Simulation summary

According to HSE06, CaZrCu2 (P4/mmm, tetragonal) (on the lattice of CaZrIr2) has a N(E) within ~0.2 eV of EF of 0.690 states/eV per atom.

At the HSE06 level, Zr3N2 (R3m, rhombohedral) shows a N(E) within ~0.2 eV of EF of 0.547 states/eV per atom.